Computed values

Q: What does HSE06 give for CuNb2Sb3 in P-4m2, no. 115 (+1.5% uniaxial strain along [001])?
A: The minimum optical phonon frequency ω_min at the Γ point (imaginary modes negative) is 92.74 cm-1.

Task: estimate the r²SCAN result for Zn2Mg2SeTe3 in R3m, no. 160 (+2% uniaxial strain along [11-20]).
Answer: minimum optical phonon frequency ω_min at the Γ point (imaginary modes negative) 31.91 cm-1

Task: estimate the GGA-PBEsol result for Hf3Zn2In in P4/mmm, no. 123 (-0.5% uniaxial strain along [001]).
Answer: minimum optical phonon frequency ω_min at the Γ point (imaginary modes negative) 63.63 cm-1

Q: What does optB88-vdW give for LiCdPTe4 in I-4, no. 82?
A: The minimum optical phonon frequency ω_min at the Γ point (imaginary modes negative) is 34.44 cm-1.

Q: What does HSE06 give for Cd3Se2Te in P3m1, no. 156 (+3% biaxial strain in the (0001) plane, other dimensions held)?
A: The minimum optical phonon frequency ω_min at the Γ point (imaginary modes negative) is 21.88 cm-1.

Task: estimate the GGA-PBEsol result for Ta4N2PAs in P-6m2, no. 187.
Answer: minimum optical phonon frequency ω_min at the Γ point (imaginary modes negative) 72.72 cm-1

Q: What does PET-MAD-S 1.6 (machine-learned potential) give for Ag2BiGaSe4 in I-4, no. 82 (on the lattice of Ag2InGaSe4)?
A: The minimum optical phonon frequency ω_min at the Γ point (imaginary modes negative) is -40.94 cm-1.

Q: What does r²SCAN give for SrAl2Te4 in I422, no. 97 (-1.5% biaxial strain in the (001) plane)?
A: The minimum optical phonon frequency ω_min at the Γ point (imaginary modes negative) is 41.13 cm-1, the average high-frequency dielectric constant is 6.583 and the mean long-wavelength refractive index is 2.566.